Computed values

| Crystal | Case | Functional | Remark | Arrhenius activation energy of molecular desorption at 250 °C [eV] | log10 of the molecular desorption rate constant in s⁻¹ at 150 °C | log10 of the molecular desorption rate constant in s⁻¹ at 250 °C | log10 of the molecular desorption rate constant in s⁻¹ at 350 °C | log10 of the molecular desorption rate constant in s⁻¹ at 450 °C |
|---|---|---|---|---|---|---|---|---|
| methylated amorphous SiO<sub>2</sub> with 2.8 Si-CH<sub>3</sub>/nm² and 1.4 OH/nm² (model of SiOCH) | bis(dimethylamino)dimethylsilane adsorbed, 1.45 nm² surface unit cell | transition-state theory on rev-vdW-DF2//r2SCAN+rVV10 | not checked against measurements; one patch of a glass that a learned potential made; the slab may have a lower form | 0.77 | 9.1 | 10.8 | 12.0 | 12.9 |